With ωB97X-D3(BJ), we obtain for the gas-phase adduct of CuI with NH3 preceding oxidative addition to form CuH(NH2)I (singlet) a distance between the N and H atoms whose bond is broken in the reaction of 1.02 angstrom, a MBO(N–H) for the bond broken during the reaction of 0.97, a Cu–N distance (bond formed in the reaction) of 1.97 angstrom, a Cu-N Mayer bond order (bond formed by the reaction) of 0.49, a Cu–H distance (bond formed in the reaction) of 2.53 angstrom and a Cu-H Mayer bond order (bond formed by the reaction) of 0.00.